| compound | symmetry | functional | lowest optical phonon frequency at Γ (imaginary shown as negative) [cm^-1] |
|---|---|---|---|
| Hf3Co3Cu4 | P3m1 | PET-OMat-S (machine-learned potential) | 20.06 |